We ran r2SCAN on Cs3PO3Se (P21/m) and found that its magnetization M is 0.00 μ_B/atom.